Relaxed structures from a DFT study of Sc on Hf's site next to a vacancy of O in HfO2 (P21/c)

They can include metastable forms and reference structures, such as a clean host or a free molecule. Learned potentials proposed many of the starting structures, and made any amorphous part.

A periodic cell (Hf47O95Sc, charge +1), relaxed in HSE06:
143
Lattice="-4.2463 10.3485 -5.2284 4.2463 10.3485 5.2284 11.134 -5.1742 -5.2284" pbc="T T T"
Hf 7.788 7.516 -8.914
O 6.151 6.478 -7.977
O 6.662 3.942 -7.733
O 6.683 9.099 -7.728
O 8.549 6.784 -7.081
O 3.379 6.903 -7.04
O 8.516 1.829 -6.943
Hf 5.119 2.812 -6.753
Hf -0.015 7.968 -6.756
Hf 5.098 7.995 -6.762
Sc 7.135 5.487 -6.36
Hf 7.345 0.222 -6.296
Hf 2.218 5.386 -6.325
Hf 2.221 10.572 -6.32
Hf 7.336 10.553 -6.311
O 9.08 -0.844 -6.05
O 3.929 4.297 -6.031
O -1.236 9.402 -5.961
O 3.932 9.491 -6.028
O 9.046 9.455 -6.013
O 5.773 11.687 -5.351
O 10.904 -3.862 -5.346
O 5.77 1.331 -5.343
O 10.956 1.299 -5.341
O 0.648 6.501 -5.341
O 5.718 6.545 -5.326
O 10.864 6.506 -5.315
O 0.644 11.672 -5.34
O 10.892 11.686 -5.337
O 11.001 3.882 -5.249
O 6.242 3.843 -5.122
O 1.122 9.019 -5.124
O 6.256 9.027 -5.114
O 8.113 5.983 -4.541
O -2.137 11.257 -4.476
O 8.089 0.869 -4.419
O 2.964 6.037 -4.439
O 2.964 11.232 -4.431
O 8.096 11.233 -4.44
Hf 9.803 -0.229 -4.142
Hf 4.681 4.948 -4.142
Hf -0.447 10.141 -4.141
Hf 4.688 10.14 -4.144
Hf 9.805 10.137 -4.137
Hf 9.802 15.311 -4.129
Hf 9.813 5.073 -4.004
Hf 6.906 2.385 -3.717
Hf 12.016 2.351 -3.691
Hf 6.918 7.518 -3.728
Hf 1.825 7.552 -3.733
Hf 12.046 7.575 -3.69
Hf 1.778 12.722 -3.697
Hf 6.908 12.724 -3.701
Hf 12.012 12.771 -3.669
O 8.635 3.485 -3.479
O 8.602 -1.697 -3.421
O 3.483 3.469 -3.402
O 3.51 8.636 -3.419
O 8.629 8.62 -3.421
O -1.653 13.82 -3.389
O 3.48 13.825 -3.402
O 8.61 13.814 -3.411
O -1.703 8.788 -3.216
O 5.336 1.258 -2.731
O 10.45 1.263 -2.74
O 0.212 6.425 -2.739
O 5.343 6.423 -2.726
O 10.478 6.454 -2.68
O 0.204 11.593 -2.718
O 5.327 11.603 -2.729
O 10.499 11.614 -2.723
O 5.321 16.776 -2.73
O 5.795 -1.253 -2.501
O 0.688 3.922 -2.507
O 5.809 3.909 -2.5
O 10.948 3.935 -2.503
O 0.723 9.065 -2.524
O 5.819 9.075 -2.505
O 10.929 9.099 -2.485
O 0.669 14.262 -2.484
O 5.803 14.263 -2.505
O 7.685 6.832 -1.875
O 2.539 1.672 -1.844
O 7.649 1.729 -1.826
O 12.763 1.699 -1.847
O 2.523 6.86 -1.833
O 12.784 6.896 -1.806
O 2.514 12.046 -1.81
O 7.655 12.043 -1.828
O 2.524 17.208 -1.831
Hf -0.768 7.808 -1.625
Hf -0.875 2.799 -1.521
Hf 4.246 2.782 -1.535
Hf 9.362 2.799 -1.537
Hf 4.238 7.968 -1.526
Hf 9.352 7.993 -1.513
Hf -0.935 13.131 -1.526
Hf 4.234 13.15 -1.531
Hf 1.336 0.209 -1.088
Hf 1.389 5.34 -1.067
Hf 6.461 5.384 -1.092
Hf 11.61 5.396 -1.05
Hf 1.317 10.575 -1.1
Hf 6.455 10.563 -1.095
Hf 1.321 15.745 -1.073
O 3.063 4.259 -0.768
O 8.185 4.295 -0.811
O 13.304 4.288 -0.785
O 2.991 9.431 -0.784
O 8.155 9.449 -0.784
O 3.031 14.638 -0.781
O 4.89 6.497 -0.114
O 10.017 6.52 -0.104
O 4.871 11.667 -0.12
O 0.244 3.821 0.114
O 5.38 3.838 0.121
O 10.493 3.848 0.11
O 5.339 9.016 0.109
O 10.492 9.037 0.115
O 0.242 14.202 0.131
O 5.361 14.181 0.101
O 0.243 19.364 0.122
O 2.101 6.052 0.807
O 7.22 6.075 0.771
O 12.327 6.053 0.811
O 2.032 11.201 0.797
O 7.206 11.236 0.776
O 2.102 16.462 0.833
Hf 3.81 4.945 1.111
Hf 8.921 4.961 1.08
Hf 3.777 10.13 1.083
Hf 8.916 10.141 1.091
Hf 3.796 15.293 1.06
Hf 6.02 7.543 1.527
Hf 11.135 7.555 1.532
Hf 6.023 12.712 1.521
O 2.558 8.655 1.813
O 7.711 8.667 1.841
O 2.62 13.811 1.812
O 4.447 6.431 2.506
O 4.444 11.607 2.494
O 4.895 9.087 2.722
Hf 3.347 7.974 3.701

A periodic cell (Hf47O95Sc, net moment 1 μB), relaxed in HSE06:
143
Lattice="-4.2463 10.3485 -5.2284 4.2463 10.3485 5.2284 11.134 -5.1742 -5.2284" pbc="T T T"
Hf 7.788 7.538 -8.936
O 6.201 6.444 -7.958
O 6.679 3.939 -7.711
O 6.689 9.096 -7.729
O 8.552 6.811 -7.061
O 8.499 1.757 -7.001
O 3.398 6.887 -7.047
Hf 5.111 2.796 -6.756
Hf -0.011 7.976 -6.755
Hf 5.099 8 -6.767
Hf 7.356 0.233 -6.315
Hf 2.215 5.39 -6.315
Hf 7.265 5.428 -6.323
Hf 2.208 10.571 -6.317
Hf 7.344 10.564 -6.317
O 9.066 -0.87 -6.035
O 3.933 4.294 -6.022
O -1.219 9.432 -5.99
O 3.927 9.485 -6.031
O 9.045 9.451 -6.016
O 5.767 6.516 -5.35
O 10.894 -3.856 -5.343
O 5.769 1.338 -5.341
O 10.931 1.293 -5.322
O 0.646 6.505 -5.345
O 10.877 6.503 -5.34
O 0.645 11.681 -5.342
O 5.771 11.684 -5.347
O 10.896 11.673 -5.346
O 6.255 3.855 -5.117
O 1.117 9.019 -5.126
O 6.243 9.018 -5.114
O 8.096 6.026 -4.481
O -2.152 11.253 -4.457
O 8.08 0.862 -4.418
O 2.964 6.053 -4.437
O 2.963 11.232 -4.436
O 8.089 11.231 -4.437
Hf 9.813 -0.207 -4.153
Hf 4.66 4.952 -4.133
Hf 9.822 4.995 -4.092
Hf -0.455 10.118 -4.118
Hf 4.675 10.134 -4.142
Hf 9.808 10.142 -4.142
Hf 9.801 15.302 -4.144
Hf 6.908 2.374 -3.709
Hf 12.006 2.37 -3.725
Hf 6.911 7.546 -3.702
Hf 1.773 7.557 -3.696
Hf 12.039 7.554 -3.702
Hf 1.773 12.716 -3.698
Hf 6.9 12.721 -3.7
Hf 12.055 12.741 -3.662
O 8.63 3.471 -3.457
O 8.617 -1.709 -3.418
O 3.482 3.466 -3.405
O 3.503 8.636 -3.415
O 8.621 8.637 -3.413
O -1.65 13.823 -3.392
O 3.483 13.819 -3.407
O 8.614 13.814 -3.407
O -1.688 8.737 -3.31
O 5.332 1.256 -2.731
O 10.449 1.264 -2.729
O 0.222 6.415 -2.734
O 5.341 6.426 -2.736
O 10.462 6.439 -2.72
O 0.195 11.608 -2.725
O 5.328 11.6 -2.729
O 10.454 11.616 -2.731
O 5.331 16.777 -2.732
O 5.804 -1.256 -2.502
O 0.681 3.907 -2.498
O 5.803 3.913 -2.5
O 10.936 3.924 -2.493
O 0.723 9.094 -2.529
O 5.817 9.084 -2.501
O 10.933 9.101 -2.498
O 0.675 14.266 -2.492
O 5.802 14.263 -2.498
O 2.529 1.683 -1.834
O 7.646 1.723 -1.824
O 12.768 1.699 -1.837
O 2.536 6.868 -1.826
O 7.665 6.864 -1.841
O 12.774 6.884 -1.816
O 2.512 12.044 -1.817
O 7.645 12.052 -1.821
O 2.527 17.218 -1.83
Sc -0.838 7.884 -1.573
Hf -0.887 2.799 -1.525
Hf 4.233 2.795 -1.524
Hf 9.364 2.799 -1.532
Hf 4.233 7.974 -1.529
Hf 9.364 7.988 -1.523
Hf -0.893 13.149 -1.524
Hf 4.222 13.149 -1.526
Hf 1.336 0.206 -1.082
Hf 1.338 5.389 -1.084
Hf 6.463 5.386 -1.09
Hf 11.595 5.391 -1.076
Hf 1.307 10.54 -1.101
Hf 6.455 10.563 -1.086
Hf 1.334 15.745 -1.081
O 3.046 4.275 -0.782
O 8.181 4.296 -0.806
O 13.298 4.286 -0.79
O 3.026 9.451 -0.791
O 8.167 9.462 -0.793
O 3.042 14.64 -0.787
O 4.896 6.503 -0.119
O 10.02 6.508 -0.115
O 4.88 11.676 -0.116
O 0.244 3.821 0.112
O 5.371 3.844 0.118
O 10.491 3.844 0.117
O 0.103 9.033 0.083
O 5.356 9.019 0.114
O 10.486 9.02 0.116
O 0.241 14.192 0.117
O 5.365 14.19 0.114
O 0.234 19.363 0.125
O 2.103 6.069 0.792
O 7.216 6.064 0.783
O 12.335 6.053 0.798
O 2.057 11.215 0.795
O 7.208 11.233 0.785
O 2.097 16.431 0.806
Hf 3.794 4.956 1.089
Hf 8.92 4.959 1.086
Hf 3.777 10.128 1.086
Hf 8.921 10.136 1.087
Hf 3.803 15.308 1.089
Hf 6.02 7.546 1.526
Hf 11.146 7.55 1.525
Hf 6.015 12.712 1.527
O 2.584 8.646 1.815
O 7.725 8.656 1.828
O 2.612 13.815 1.817
O 4.452 6.431 2.498
O 4.444 11.599 2.499
O 4.911 9.084 2.729
Hf 3.346 7.967 3.699

A periodic cell (Hf47O95Sc, charge -1), relaxed in HSE06:
143
Lattice="-4.2463 10.3485 -5.2284 4.2463 10.3485 5.2284 11.134 -5.1742 -5.2284" pbc="T T T"
Hf 7.781 7.533 -8.913
O 6.182 6.459 -7.988
O 6.664 3.897 -7.703
O 6.686 9.1 -7.725
O 8.538 1.694 -7.051
O 8.53 6.909 -7.06
O 3.397 6.882 -7.048
Hf -0.012 7.972 -6.754
Hf 5.123 2.822 -6.736
Hf 5.14 7.939 -6.749
Hf 7.35 0.217 -6.316
Hf 2.223 5.392 -6.309
Sc 7.374 5.394 -6.314
Hf 2.225 10.556 -6.313
Hf 7.339 10.564 -6.316
O 9.055 -0.889 -6.022
O 3.94 4.301 -6.026
O 9.072 4.274 -6.008
O -1.198 9.464 -6.025
O 3.936 9.458 -6.024
O 9.063 9.486 -6.028
O 10.902 -3.847 -5.353
O 10.898 1.333 -5.341
O 5.798 1.369 -5.341
O 0.631 6.502 -5.348
O 5.749 6.485 -5.319
O 10.905 6.507 -5.346
O 0.647 11.677 -5.348
O 5.767 11.676 -5.347
O 10.894 11.688 -5.339
O 1.119 9.011 -5.113
O 6.255 9.009 -5.116
O 8.087 0.874 -4.433
O 2.948 6.05 -4.441
O 8.099 6.062 -4.413
O -2.161 11.226 -4.438
O 2.96 11.218 -4.428
O 8.085 11.23 -4.429
Hf 4.702 4.945 -4.152
Hf 9.774 4.955 -4.16
Hf 9.798 -0.22 -4.136
Hf -0.453 10.129 -4.141
Hf 4.679 10.124 -4.146
Hf 9.8 10.132 -4.138
Hf 9.803 15.312 -4.114
Hf 6.876 2.374 -3.716
Hf 12.025 2.376 -3.702
Hf 1.778 7.535 -3.702
Hf 6.905 7.518 -3.719
Hf 12.024 7.542 -3.703
Hf 1.773 12.719 -3.705
Hf 6.905 12.724 -3.696
Hf 12.015 12.73 -3.683
O 8.611 -1.704 -3.405
O 3.482 3.468 -3.407
O 8.599 3.459 -3.414
O -1.639 8.639 -3.409
O 3.49 8.635 -3.41
O 8.616 8.644 -3.41
O -1.634 13.822 -3.421
O 3.488 13.815 -3.416
O 8.591 13.836 -3.41
O 5.323 1.252 -2.735
O 10.453 1.258 -2.73
O 0.211 6.42 -2.732
O 5.336 6.431 -2.711
O 10.461 6.431 -2.728
O 0.207 11.603 -2.735
O 5.324 11.606 -2.734
O 10.458 11.588 -2.725
O 5.329 16.781 -2.731
O 5.802 -1.257 -2.498
O 0.679 3.912 -2.496
O 5.818 3.923 -2.533
O 10.924 3.914 -2.5
O 0.679 9.092 -2.5
O 5.803 9.098 -2.5
O 10.939 9.085 -2.496
O 0.684 14.267 -2.507
O 5.799 14.269 -2.497
O 2.523 1.706 -1.817
O 7.631 1.715 -1.808
O 12.77 1.713 -1.817
O 2.522 6.881 -1.816
O 7.647 6.889 -1.809
O 12.78 6.874 -1.823
O 2.52 12.056 -1.823
O 7.635 12.064 -1.812
O 2.519 17.227 -1.821
Hf -0.89 2.798 -1.524
Hf 4.235 2.802 -1.539
Hf 9.35 2.801 -1.534
Hf -0.897 7.989 -1.518
Hf 4.24 7.975 -1.531
Hf 9.362 7.976 -1.533
Hf -0.913 13.143 -1.535
Hf 4.232 13.151 -1.53
Hf 1.333 0.215 -1.084
Hf 1.332 5.388 -1.085
Hf 6.462 5.395 -1.091
Hf 11.587 5.387 -1.089
Hf 1.333 10.562 -1.087
Hf 6.462 10.568 -1.095
Hf 1.326 15.737 -1.082
O 3.051 4.295 -0.799
O 8.175 4.301 -0.8
O 13.301 4.296 -0.791
O 3.054 9.471 -0.798
O 8.183 9.481 -0.799
O 3.043 14.642 -0.798
O 4.891 6.507 -0.109
O 10.015 6.508 -0.116
O 4.891 11.679 -0.119
O 0.237 3.844 0.117
O 5.369 3.842 0.099
O 10.484 3.843 0.114
O 0.264 9.019 0.117
O 5.368 9.016 0.118
O 10.489 9.024 0.117
O 0.238 14.196 0.119
O 5.36 14.19 0.115
O 0.237 19.373 0.126
O 2.083 6.057 0.796
O 7.205 6.054 0.796
O 12.329 6.058 0.791
O 2.089 11.232 0.792
O 7.206 11.226 0.797
O 2.074 16.404 0.796
Hf 3.795 4.958 1.085
Hf 8.922 4.961 1.086
Hf 3.795 10.132 1.084
Hf 8.916 10.13 1.088
Hf 3.786 15.309 1.087
Hf 6.017 7.543 1.53
Hf 11.154 7.549 1.528
Hf 6.022 12.723 1.526
O 2.61 8.643 1.821
O 7.734 8.641 1.816
O 2.608 13.814 1.82
O 4.446 6.43 2.502
O 4.454 11.601 2.495
O 4.925 9.089 2.735
Hf 3.348 7.982 3.709

A periodic cell (Hf47O95Sc, charge +1), relaxed in DD-r2SCAN (22% exact exchange):
143
Lattice="-4.2408 10.328 -5.2028 4.2408 10.328 5.2028 11.0645 -5.164 -5.2028" pbc="T T T"
Hf 7.721 7.506 -8.871
O 6.091 6.465 -7.932
O 6.609 3.937 -7.701
O 6.635 9.084 -7.694
O 8.478 6.783 -7.033
O 3.326 6.913 -6.986
O 8.437 1.85 -6.887
Hf 5.073 2.805 -6.719
Hf -0.033 7.951 -6.724
Hf 5.054 7.977 -6.727
Hf 7.289 0.221 -6.266
Hf 2.186 5.375 -6.294
Sc 7.08 5.47 -6.325
Hf 7.281 10.532 -6.281
Hf 2.189 10.55 -6.29
O 9.033 -0.818 -6.04
O 3.906 4.313 -6.021
O 3.909 9.496 -6.017
O 8.997 9.457 -6
O -1.235 9.403 -5.949
O 10.827 -3.85 -5.314
O 5.719 1.332 -5.312
O 10.878 1.302 -5.31
O 0.621 6.492 -5.31
O 5.667 6.536 -5.294
O 10.786 6.496 -5.285
O 0.618 11.653 -5.31
O 5.722 11.667 -5.32
O 10.816 11.666 -5.305
O 10.947 3.877 -5.222
O 6.199 3.835 -5.1
O 1.107 9.002 -5.103
O 6.215 9.008 -5.094
O 8.05 5.96 -4.503
O 8.021 0.849 -4.379
O 2.919 6.007 -4.399
O -2.152 11.222 -4.441
O 2.922 11.193 -4.392
O 8.027 11.192 -4.4
Hf 9.744 -0.223 -4.121
Hf 4.646 4.944 -4.121
Hf -0.456 10.127 -4.121
Hf 4.652 10.125 -4.124
Hf 9.745 10.122 -4.116
Hf 9.742 15.286 -4.108
Hf 9.753 5.066 -3.982
Hf 6.86 2.386 -3.7
Hf 11.942 2.355 -3.675
Hf 1.802 7.542 -3.715
Hf 6.87 7.51 -3.709
Hf 11.973 7.565 -3.672
Hf 1.755 12.702 -3.679
Hf 6.859 12.703 -3.683
Hf 11.937 12.751 -3.652
O 8.594 3.462 -3.477
O 8.564 -1.713 -3.423
O 3.469 3.445 -3.404
O 3.495 8.601 -3.42
O 8.59 8.586 -3.421
O -1.643 13.778 -3.388
O 3.465 13.781 -3.402
O 8.571 13.767 -3.414
O -1.699 8.761 -3.213
O 5.295 1.256 -2.714
O 10.383 1.26 -2.722
O 0.194 6.412 -2.72
O 5.3 6.41 -2.708
O 10.413 6.442 -2.66
O 0.188 11.57 -2.7
O 5.285 11.58 -2.711
O 10.432 11.591 -2.704
O 5.28 16.743 -2.712
O 5.764 -1.246 -2.493
O 0.683 3.918 -2.499
O 5.778 3.906 -2.492
O 10.893 3.931 -2.494
O 0.713 9.051 -2.514
O 5.788 9.061 -2.498
O 10.874 9.085 -2.478
O 0.664 14.238 -2.476
O 5.772 14.238 -2.497
O 2.507 1.69 -1.82
O 7.592 1.747 -1.8
O 12.681 1.718 -1.821
O 7.627 6.84 -1.848
O 2.49 6.869 -1.807
O 12.701 6.906 -1.777
O 2.48 12.044 -1.783
O 7.595 12.042 -1.8
O 2.492 17.194 -1.806
Hf -0.776 7.796 -1.611
Hf -0.875 2.792 -1.513
Hf 4.221 2.777 -1.527
Hf 9.312 2.792 -1.528
Hf 4.213 7.951 -1.519
Hf 9.303 7.977 -1.505
Hf -0.932 13.105 -1.518
Hf 4.208 13.123 -1.523
Hf 1.322 0.209 -1.084
Hf 1.374 5.33 -1.063
Hf 6.423 5.372 -1.087
Hf 6.417 10.541 -1.089
Hf 1.303 10.552 -1.093
Hf 1.309 15.713 -1.068
Hf 11.547 5.385 -1.045
O 3.058 4.273 -0.783
O 8.156 4.309 -0.825
O 13.25 4.302 -0.799
O 2.988 9.434 -0.797
O 8.126 9.453 -0.798
O 3.026 14.63 -0.792
O 4.857 6.489 -0.109
O 9.96 6.511 -0.098
O 4.838 11.649 -0.114
O 0.248 3.814 0.109
O 5.358 3.831 0.116
O 10.447 3.84 0.105
O 5.32 8.999 0.103
O 10.447 9.019 0.11
O 0.246 14.173 0.126
O 5.341 14.154 0.095
O 0.247 19.326 0.116
O 2.077 6.025 0.819
O 7.172 6.046 0.784
O 12.252 6.022 0.827
O 2.007 11.159 0.813
O 7.158 11.195 0.789
O 2.081 16.416 0.847
Hf 3.794 4.941 1.105
Hf 8.881 4.957 1.076
Hf 3.762 10.116 1.079
Hf 8.876 10.127 1.085
Hf 3.781 15.268 1.057
Hf 5.991 7.534 1.52
Hf 11.083 7.546 1.525
Hf 5.995 12.692 1.513
O 2.565 8.619 1.787
O 7.692 8.632 1.813
O 2.625 13.764 1.785
O 4.424 6.419 2.499
O 4.422 11.584 2.487
O 4.885 9.073 2.704
Hf 3.341 7.957 3.683

A periodic cell (Hf47O95Sc, net moment 1 μB), relaxed in DD-r2SCAN (22% exact exchange):
143
Lattice="-4.2408 10.328 -5.2028 4.2408 10.328 5.2028 11.0645 -5.164 -5.2028" pbc="T T T"
Hf 7.723 7.527 -8.892
O 6.143 6.429 -7.912
O 6.63 3.933 -7.678
O 6.641 9.08 -7.694
O 8.481 6.814 -7.01
O 3.347 6.894 -6.993
O 8.42 1.775 -6.948
Hf 5.068 2.788 -6.721
Hf -0.028 7.957 -6.722
Hf 5.058 7.98 -6.732
Hf 7.3 0.23 -6.283
Hf 2.185 5.377 -6.283
Hf 7.214 5.411 -6.289
Hf 2.179 10.547 -6.286
Hf 7.288 10.541 -6.285
O 9.018 -0.847 -6.022
O 3.91 4.308 -6.01
O -1.215 9.435 -5.98
O 3.906 9.486 -6.018
O 8.997 9.452 -6.002
O 10.819 -3.845 -5.31
O 5.719 1.337 -5.308
O 10.855 1.295 -5.29
O 0.62 6.495 -5.313
O 5.719 6.503 -5.317
O 10.802 6.493 -5.308
O 0.621 11.66 -5.311
O 5.721 11.663 -5.314
O 10.821 11.653 -5.313
O 6.215 3.845 -5.094
O 1.104 9 -5.105
O 6.204 8.998 -5.093
O 8.013 0.841 -4.377
O 2.923 6.022 -4.396
O 8.033 6 -4.441
O -2.166 11.214 -4.419
O 2.922 11.191 -4.396
O 8.022 11.189 -4.396
Hf 9.754 -0.203 -4.13
Hf 4.628 4.946 -4.112
Hf 9.762 4.987 -4.07
Hf -0.461 10.104 -4.099
Hf 4.641 10.117 -4.12
Hf 9.749 10.125 -4.119
Hf 9.742 15.276 -4.121
Hf 6.862 2.373 -3.69
Hf 11.934 2.369 -3.706
Hf 1.751 7.545 -3.677
Hf 6.865 7.535 -3.683
Hf 11.967 7.543 -3.683
Hf 1.752 12.696 -3.68
Hf 6.854 12.699 -3.681
Hf 11.981 12.719 -3.644
O 8.589 3.447 -3.452
O 8.581 -1.726 -3.417
O 3.47 3.44 -3.406
O 3.489 8.6 -3.415
O 8.583 8.6 -3.412
O -1.638 13.778 -3.391
O 3.471 13.772 -3.406
O 8.577 13.767 -3.407
O -1.677 8.701 -3.313
O 5.292 1.252 -2.711
O 10.384 1.259 -2.709
O 0.207 6.402 -2.715
O 5.3 6.413 -2.716
O 10.397 6.424 -2.7
O 0.181 11.584 -2.707
O 5.287 11.576 -2.709
O 10.388 11.59 -2.712
O 5.291 16.743 -2.713
O 5.776 -1.25 -2.494
O 0.677 3.903 -2.49
O 5.774 3.908 -2.491
O 10.882 3.917 -2.485
O 0.717 9.08 -2.519
O 5.787 9.069 -2.493
O 10.879 9.085 -2.49
O 0.672 14.241 -2.484
O 5.773 14.238 -2.489
O 2.498 1.701 -1.807
O 7.59 1.739 -1.796
O 12.687 1.716 -1.809
O 2.505 6.875 -1.798
O 7.608 6.871 -1.813
O 12.692 6.892 -1.788
O 2.481 12.041 -1.789
O 7.588 12.049 -1.792
O 2.496 17.205 -1.802
Sc -0.841 7.87 -1.56
Hf -0.886 2.791 -1.515
Hf 4.209 2.787 -1.515
Hf 9.315 2.791 -1.522
Hf 4.21 7.955 -1.52
Hf 9.316 7.969 -1.514
Hf -0.89 13.122 -1.516
Hf 4.2 13.12 -1.516
Hf 1.324 0.204 -1.077
Hf 1.326 5.377 -1.079
Hf 6.426 5.373 -1.084
Hf 11.534 5.378 -1.07
Hf 1.297 10.518 -1.094
Hf 6.419 10.539 -1.08
Hf 1.323 15.712 -1.075
O 3.043 4.288 -0.795
O 8.153 4.307 -0.817
O 13.245 4.299 -0.803
O 3.024 9.453 -0.803
O 8.139 9.464 -0.807
O 3.039 14.632 -0.799
O 4.866 6.493 -0.112
O 9.964 6.498 -0.108
O 4.85 11.656 -0.108
O 0.249 3.814 0.108
O 5.351 3.835 0.113
O 10.447 3.835 0.113
O 0.112 9.018 0.08
O 5.337 9 0.109
O 10.443 9.001 0.111
O 0.247 14.163 0.113
O 5.346 14.161 0.109
O 0.24 19.323 0.121
O 2.08 6.038 0.807
O 7.169 6.032 0.799
O 12.262 6.021 0.814
O 2.035 11.173 0.811
O 7.161 11.191 0.8
O 2.075 16.38 0.821
Hf 3.78 4.951 1.085
Hf 8.882 4.953 1.082
Hf 3.764 10.112 1.083
Hf 8.883 10.12 1.082
Hf 3.789 15.282 1.086
Hf 5.994 7.535 1.519
Hf 11.095 7.54 1.518
Hf 5.989 12.691 1.52
O 2.59 8.61 1.79
O 7.708 8.619 1.802
O 2.618 13.768 1.791
O 4.431 6.417 2.492
O 4.423 11.575 2.493
O 4.902 9.069 2.712
Hf 3.342 7.949 3.682

A periodic cell (Hf47O95Sc, charge -1), relaxed in DD-r2SCAN (22% exact exchange):
143
Lattice="-4.2408 10.328 -5.2028 4.2408 10.328 5.2028 11.0645 -5.164 -5.2028" pbc="T T T"
Hf 7.715 7.523 -8.868
O 6.123 6.444 -7.942
O 6.614 3.891 -7.668
O 6.636 9.085 -7.692
O 8.46 1.712 -6.997
O 3.345 6.891 -6.995
O 8.451 6.92 -7.004
Hf 5.079 2.813 -6.7
Hf 5.095 7.923 -6.715
Hf -0.031 7.955 -6.721
Hf 7.293 0.213 -6.285
Hf 2.191 5.38 -6.278
Sc 7.315 5.383 -6.284
Hf 2.193 10.534 -6.283
Hf 7.283 10.541 -6.284
O 9.007 -0.865 -6.01
O 3.916 4.313 -6.014
O 9.028 4.291 -5.998
O -1.196 9.467 -6.013
O 3.912 9.462 -6.013
O 9.016 9.49 -6.017
O 10.826 -3.837 -5.319
O 10.822 1.333 -5.309
O 5.745 1.365 -5.309
O 0.605 6.493 -5.316
O 5.699 6.479 -5.288
O 10.829 6.497 -5.314
O 0.62 11.658 -5.316
O 5.716 11.657 -5.315
O 10.818 11.668 -5.306
O 1.104 8.993 -5.093
O 6.215 8.992 -5.096
O 8.019 0.853 -4.392
O 2.906 6.019 -4.402
O 8.028 6.027 -4.368
O -2.178 11.185 -4.397
O 2.917 11.178 -4.388
O 8.016 11.188 -4.388
Hf 9.739 -0.215 -4.115
Hf 4.668 4.939 -4.133
Hf 9.716 4.949 -4.138
Hf -0.462 10.113 -4.119
Hf 4.645 10.109 -4.125
Hf 9.741 10.117 -4.116
Hf 9.744 15.285 -4.092
Hf 6.829 2.374 -3.699
Hf 11.953 2.376 -3.683
Hf 1.757 7.524 -3.683
Hf 6.857 7.509 -3.699
Hf 11.953 7.532 -3.684
Hf 1.751 12.698 -3.686
Hf 6.858 12.703 -3.678
Hf 11.943 12.71 -3.664
O 8.572 -1.72 -3.406
O 3.466 3.444 -3.405
O 8.562 3.431 -3.416
O -1.626 8.602 -3.411
O 3.477 8.599 -3.411
O 8.578 8.607 -3.412
O -1.621 13.774 -3.422
O 3.474 13.768 -3.417
O 8.555 13.787 -3.412
O 5.282 1.25 -2.715
O 10.387 1.255 -2.71
O 0.195 6.407 -2.712
O 5.295 6.417 -2.693
O 10.395 6.418 -2.709
O 0.19 11.579 -2.715
O 5.282 11.582 -2.714
O 10.391 11.565 -2.705
O 5.287 16.747 -2.712
O 5.772 -1.25 -2.491
O 0.673 3.908 -2.488
O 5.787 3.918 -2.525
O 10.869 3.91 -2.492
O 0.675 9.077 -2.492
O 5.774 9.082 -2.493
O 10.884 9.07 -2.489
O 0.679 14.243 -2.499
O 5.769 14.244 -2.49
O 2.49 1.724 -1.789
O 7.572 1.735 -1.779
O 12.687 1.731 -1.788
O 2.49 6.888 -1.789
O 7.587 6.9 -1.78
O 12.696 6.882 -1.795
O 2.488 12.054 -1.795
O 7.577 12.062 -1.784
O 2.486 17.215 -1.793
Hf -0.889 2.79 -1.515
Hf 4.21 2.795 -1.53
Hf 9.3 2.793 -1.526
Hf -0.896 7.972 -1.511
Hf 4.216 7.957 -1.523
Hf 9.312 7.958 -1.525
Hf -0.912 13.115 -1.526
Hf 4.208 13.123 -1.521
Hf 1.321 0.213 -1.077
Hf 1.319 5.375 -1.079
Hf 6.425 5.382 -1.086
Hf 11.525 5.374 -1.083
Hf 1.321 10.539 -1.081
Hf 6.425 10.545 -1.089
Hf 1.314 15.704 -1.077
O 3.046 4.308 -0.811
O 8.146 4.315 -0.815
O 13.248 4.309 -0.805
O 3.051 9.474 -0.812
O 8.155 9.484 -0.813
O 3.039 14.634 -0.811
O 4.859 6.497 -0.103
O 9.958 6.498 -0.11
O 4.86 11.659 -0.112
O 0.242 3.835 0.112
O 5.349 3.834 0.095
O 10.439 3.835 0.109
O 0.27 8.999 0.112
O 5.348 8.997 0.113
O 10.444 9.004 0.111
O 0.242 14.166 0.114
O 5.34 14.161 0.11
O 0.242 19.334 0.122
O 2.059 6.026 0.811
O 7.156 6.022 0.811
O 12.256 6.026 0.807
O 2.066 11.191 0.807
O 7.159 11.186 0.812
O 2.051 16.353 0.811
Hf 3.78 4.952 1.081
Hf 8.882 4.956 1.081
Hf 3.781 10.116 1.08
Hf 8.878 10.115 1.082
Hf 3.772 15.283 1.083
Hf 5.99 7.533 1.523
Hf 11.101 7.538 1.521
Hf 5.995 12.702 1.519
O 2.616 8.607 1.795
O 7.715 8.605 1.789
O 2.614 13.767 1.793
O 4.424 6.417 2.496
O 4.432 11.578 2.489
O 4.915 9.075 2.717
Hf 3.343 7.964 3.692
